Simulation summary

With PBE, we obtain for ordered Si₀.₅Ge₀.₅ (Pmma, #51) (+0.5% biaxial strain in the (001) plane) a unit-cell parameter a of 3.976 Å, a b lattice parameter of 3.982 Å, a cell length c of 5.578 Å, a mass per unit volume of 3.787 g/cm³, a mean nearest-neighbour distance of 2.410 Å and a minimum first-shell distance around Si of 2.391 Å. Calculations on CdSnO₃ (C2/m, #12) (-1.6% biaxial strain in the (100) plane) with PBEsol yield a unit-cell parameter a of 12.15 Å, a b lattice parameter of 3.205 Å, a cell length c of 7.221 Å, a mass per unit volume of 6.888 g/cm³, a mean nearest-neighbour distance of 2.055 Å and a minimum first-shell distance around O of 1.986 Å. Measurements on unstrained CdSnO3 (perovskite type, Pnma) find a density of 7.615 g/cm³ (X-ray cell volume).